Simulation summary

At the PET-MAD-S 1.6 (machine-learned potential) level, Ba2Sc2Au2TeSe5 (Pm) (remark: doubtful: the cell and its end members may not have kept one structure) shows a mixing enthalpy with respect to P21/m BaScAuTe₃ and P21/m BaScAuSe₃ of 31.64 meV atom⁻¹.

According to HSE, Ni₂PdSc₄Zn(101̄0) surface (R3̄m) (5.2 Å slab) has a calculated band-gap energy of 0.00 eV.

At the HSE level, Cs₂MoO₂S₂(001) surface (C2/c) (4.4 Å slab) shows a nearest-neighbor distance averaged over all atoms of 2.260 Å, a slab thickness between the outermost nuclei of 3.328 Å and a shortest nearest-neighbor distance of 1.742 Å.

At the r²SCAN level, the (100) surface of Li4CuNBr2 (Immm) (7.3 Å film) shows an electron affinity (EA) of 2.81 eV.

At the r2SCAN+SOC level, a neutral C interstitial in Mg4YCu2 (R-3m) (28-atom cell, from the pure elements) (remark: doubtful: it includes the strain energy of another functional's geometry) shows a formation energy of 0.78 eV.

According to r2SCAN+rVV10, K_{Cs} in Al₂Cs₂O₇Sb₂ (P3̄m1) (1 out of 6) has a substitution energy E_sub of 0.18 eV.

According to optB88-vdW, a film, in (010) orientation, of AuHfN (ca. 10 Å thick, in the ordered crystal's own setting, outermost Au sites occupied by Ag) (remark: doubtful) has a DOS within ~0.2 eV of EF of 0.352 states/eV per atom.

At the GGA-PBEsol level, Co₃Cu₂Ni(112̄0) surface (P6̄m2) (3.7 Å slab) shows a surface energy σ of 2.56 J/m².

At the BEEF-vdW level, Mo₅Nb(010) surface (C2/m) (6.7 Å slab) shows a work function of 4.82 eV.

According to SCAN+rVV10, FGaMoO₄(100) surface (P4/nmm) (16.9 Å slab) has an E_vac − E_VBM of 8.38 eV.

At the r²SCAN level, H₄Na₂Pd(101) surface (I4/mmm) (12.3 Å slab) shows a calculated minimum direct band gap of 2.908 eV.

According to GGA-PBEsol, Ba₅Mg (P4/mmm) has a DOS within ~0.2 eV of EF of 1.679 states/eV per atom, a VRH shear modulus G of 6.33 GPa, a Young's modulus (Voigt–Reuss–Hill average) of 15.55 GPa, an elastic tensor component C11 of 20.10 GPa, an elastic tensor component C12 of 2.94 GPa and an elastic tensor component C13 of 7.59 GPa.

At the SOGGA11 level, Hf₂N₂SnTiZn₂ (Amm2) shows a volume of 15.6 Å3/atom.

According to GGA-PBEsol, F substituting for O (next to 1 P) in Y2VPO8 (I-4m2) (1 in 24) has a substitution energy E_sub of 1.28 eV.

According to SevenNet-l3i5 (machine-learned potential), AlLa₂Mg (Fm3̄m) has a volume of 29.0 Å3/atom.

At the r²SCAN level, a film, in (100) orientation, of SbVZr (ca. 8 Å thick, in the ordered crystal's own setting, outermost Sb sites occupied by P) (remark: doubtful: the cells may be in different spin or electronic states, so their differences needn't come from the stated change) shows a DOS within ~0.2 eV of EF of 0.684 states/eV per atom.